Calculated properties

- 4H-SiC (space group P6₃mc) in which Ga replaces 2.08% of the Si atoms (1.0×10²¹ cm⁻³), periodic array of neutral dopants, site beside 4 C (hexagonal), at the undoped r2SCAN lattice, a competing form, moved to the site beside 4 C (quasi-cubic), site symmetry 3m: r2SCAN (remark: not checked against measurements) energy relative to the preferred form with site symmetry 3m 0.06 eV, mean nearest-neighbor distance of Ga 1.998 Å, shortest nearest-neighbor distance of Ga 1.996 Å, longest nearest-neighbor distance of Ga 1.998 Å, displacement of Ga from the lattice site 0.01 Å
- SiC (polytype 4H, P63mc) with 7.6×10²⁰ cm⁻³ of P impurities at 1.56% occupancy of the Si sublattice, periodic array of neutral dopants, site beside 4 C (quasi-cubic), at the undoped r2SCAN lattice, a competing form, moved to the site beside 4 C (hexagonal), site symmetry 3m: r2SCAN (remark: not checked against measurements) energy relative to the preferred form with site symmetry 3m 0.04 eV, mean nearest-neighbor distance of P 1.827 Å, shortest nearest-neighbor distance of P 1.824 Å, longest nearest-neighbor distance of P 1.835 Å, displacement of P from the lattice site 0.01 Å
- SiC (polytype 4H, P63mc) with 7.6×10²⁰ cm⁻³ of As impurities at 1.56% occupancy of the Si sublattice, periodic array of neutral dopants, site beside 4 C (quasi-cubic), at the undoped r2SCAN lattice, a competing form, moved to the site beside 4 C (hexagonal), site symmetry 3m: r2SCAN (remark: not checked against measurements) energy relative to the preferred form with site symmetry 3m 0.03 eV, mean nearest-neighbor distance of As 1.932 Å, shortest nearest-neighbor distance of As 1.930 Å, longest nearest-neighbor distance of As 1.940 Å, displacement of As from the lattice site 0.01 Å
- 4H-SiC (space group P6₃mc) in which Ge replaces 2.78% of the Si atoms (1.3×10²¹ cm⁻³), periodic array of neutral dopants, site beside 4 C (hexagonal), at the undoped r2SCAN lattice, a competing form, moved to the site beside 4 C (quasi-cubic), site symmetry 3m: r2SCAN (remark: not checked against measurements) energy relative to the preferred form with site symmetry 3m 0.03 eV, mean nearest-neighbor distance of Ge 1.953 Å, shortest nearest-neighbor distance of Ge 1.951 Å, longest nearest-neighbor distance of Ge 1.957 Å, displacement of Ge from the lattice site 0.01 Å
- F-43m InP containing 7.3×10²⁰ cm⁻³ of C_In defects (3.7% of In sites), periodic array of neutral dopants, at the undoped r2SCAN+rVV10 lattice, a competing form, site symmetry -43m: r2SCAN (remark: not checked against measurements) energy relative to the preferred form with site symmetry 3m 0.14 eV, mean nearest-neighbor distance of C 2.035 Å, displacement of C from the lattice site 0.00 Å
- InP (F-43m) with a substitutional carbon concentration of 1.2×10²¹ cm⁻³ (6.25% of the indium sublattice), periodic array of neutral dopants, at the undoped r2SCAN+rVV10 lattice, a competing form, site symmetry -43m: r2SCAN (remark: not checked against measurements) energy relative to the preferred form with site symmetry 3m 0.17 eV, mean nearest-neighbor distance of C 2.029 Å, displacement of C from the lattice site 0.00 Å
- SiC (polytype 4H, P63mc) with 7.6×10²⁰ cm⁻³ of Ga impurities at 1.56% occupancy of the Si sublattice, periodic array of neutral dopants, site beside 4 C (hexagonal), at the undoped r2SCAN lattice, a competing form, moved to the site beside 4 C (quasi-cubic), site symmetry 3m: r2SCAN (remark: not checked against measurements) energy relative to the preferred form with site symmetry 3m 0.05 eV, mean nearest-neighbor distance of Ga 1.997 Å, shortest nearest-neighbor distance of Ga 1.988 Å, longest nearest-neighbor distance of Ga 2.000 Å, displacement of Ga from the lattice site 0.01 Å